First-principles data

Q: What does DFT-PBEsol give for C substituting for N (next to 2 Hf and 4 Ti) in HfTiN2 in P4/mmm (1 in 16)?
A: The lattice constant a is 3.099 Å, the unit-cell parameter c is 4.378 Å, the ⟨d⟩ from the doped site to its 6 NNs is 2.160 Å and the lattice volume change on a per-atom basis is 0.423 %.

Task: estimate the vdW-DF-C09 result for a sheet of HfSTe in P3m1 (3 monolayers).
Answer: electronic DOS in a window of about ±0.2 eV centered on the Fermi energy 0.215 states/eV per atom

Task: estimate the vdW-DF result for a sheet of Sc4SeTe5 in Cm (1L nanosheet).
Answer: electron affinity 4.81 eV

Task: estimate the PET-OMat-S+D3(BJ) (machine-learned potential) result for S_Se (4-fold site) in K3SbSe4 in R3c (substituted fraction x = 1/16).
Answer: energy of substitution -0.25 eV

Task: estimate the HSE06@PBE result for a GaAl2As3(100) slab in I-4m2 (6.0 Å thin film).
Answer: E_vac − E_VBM 5.63 eV

Task: estimate the DFT-PBEsol result for the (11-20) surface of NiFe in P-6m2 (8.6 Å film).
Answer: surface energy per unit area 2.61 J m-2

Task: estimate the DFT (LDA) result for a PbCdTe2(11-20) slab in R-3m (8.8 Å thin film).
Answer: E_vac − E_VBM 4.90 eV

Q: What does rev-vdW-DF2 give for a sheet of Hf2SSe2Te in Pm (1L nanosheet)?
A: The formation enthalpy is -1.22 eV/atom.